With DFT (PBEsol), we obtain for SmRuGe (100) (P4/nmm, tetragonal) (thickness t = 6.4 Å) an average DOS within approximately ±0.2 eV of the Fermi level of 3.579 states/eV per atom, a spin polarization ratio near the Fermi energy of 83.90 % and a maximum site-projected spin moment of 5.614 Bohr magnetons.
With DFT (PBEsol), we obtain for indium(I) selenide (0001) (P63/mmc, hexagonal) (thickness t = 22.5 Å) an average DOS within approximately ±0.2 eV of the Fermi level of 0.348 states/eV per atom.
Calculations on Ti3MoCu2 (P4/mmm, tetragonal) with vdW-DF3-opt1 yield an average DOS within approximately ±0.2 eV of the Fermi level of 1.207 states/eV per atom.
Calculations on CrAl (110) (Imma, orthorhombic) (thickness t = 11.0 Å) with TASK (remark: doubtful) yield an average DOS within approximately ±0.2 eV of the Fermi level of 0.464 states/eV per atom, a spin polarization ratio near the Fermi energy of 16.99 % and a maximum site-projected spin moment of 3.924 Bohr magnetons.
Calculations on a (100) film of Y4ScSb5 (about 14 Å thick ({310} on the underlying cubic axes), with La for the outermost Y) with HSE06 hybrid DFT yield an average DOS within approximately ±0.2 eV of the Fermi level of 0.101 states/eV per atom.
With DFT (PBEsol), we obtain for the (10-10) surface of Cu5Al (P-62m) (15.3 Å film) an average DOS within approximately ±0.2 eV of the Fermi level of 0.353 states/eV per atom.
With r²SCAN+D3(BJ), we obtain for a two-dimensional (2D) nanosheet of TaWS3Se (Cm, monoclinic) (2-layer slab) an average DOS within approximately ±0.2 eV of the Fermi level of 0.438 states/eV per atom.
With HSE06 hybrid DFT, we obtain for CoCu8 (001) (I4/mmm, tetragonal) (thickness t = 3.6 Å) (remark: doubtful) an average DOS within approximately ±0.2 eV of the Fermi level of 0.311 states/eV per atom.
With optB86b-vdW, we obtain for LaYInGa (110) (F-43m, cubic) (thickness t = 10.5 Å) an average DOS within approximately ±0.2 eV of the Fermi level of 0.802 states/eV per atom.
With HSE06 hybrid DFT, we obtain for Al2Cu (P21/m) an average DOS within approximately ±0.2 eV of the Fermi level of 0.267 states/eV per atom.
With HSE06 hybrid DFT, we obtain for Pd8As2P (100) (C2/m, monoclinic) (thickness t = 6.7 Å) an average DOS within approximately ±0.2 eV of the Fermi level of 0.301 states/eV per atom.
With HSE12, we obtain for a (110) film of YbIr (about 12 Å thick, with Pd for the outermost Ir) an average DOS within approximately ±0.2 eV of the Fermi level of 0.305 states/eV per atom.
Calculations on InAu2SnBi (010) (C2/m, monoclinic) (thickness t = 4.4 Å) with r2SCAN meta-GGA (remark: doubtful) yield an average DOS within approximately ±0.2 eV of the Fermi level of 0.399 states/eV per atom.
With HSE06 hybrid DFT, we obtain for Ba3Mg2 (P4/mmm, tetragonal) an average DOS within approximately ±0.2 eV of the Fermi level of 0.831 states/eV per atom.
Calculations on Ba5Ca (P4/mmm, tetragonal) with vdW-DF-cx yield an average DOS within approximately ±0.2 eV of the Fermi level of 0.987 states/eV per atom.
Calculations on ordered Zr0.75Ti0.25As (11-20) (P3m1, trigonal) (thickness t = 9.3 Å) with MVS yield an average DOS within approximately ±0.2 eV of the Fermi level of 0.552 states/eV per atom.